SiN adsorbed on Ru(10-15); rev-vdW-DF2; shortest interfacial N–Ru bond, adsorbate N to surface Ru 1.99 Å; shortest interfacial Si–Ru bond, adsorbate Si to surface Ru 2.37 Å; N–Si bond distance in the adsorbate 1.75 Å